Simulation summary

Sc on Zn's site in ZnInGaO4 (R3m) was studied in DD-RSH-CAM, where its distance between Sc and its nearest neighbor O in the +1 charge state equals 1.99 Å and its distance of the Sc atom from the lattice site, charge +1 equals 0.08 Å.